We ran DD-PBE0 on HSE06 geometries on the complex formed by a Ga vacancy and an interstitial H atom in α-gallium mononitride (charge 0, spin 1, about Cs symmetry, nucleus: Ga with 4 N at 1.88 to 1.99 Å, 3.29 Å from the atom with the most spin, mean of 2 alike) and found that its e²qQ/h for ⁶⁹Ga is -21.4 MHz and its atomic spin population (Voronoi partitioning) is -0.002 electrons.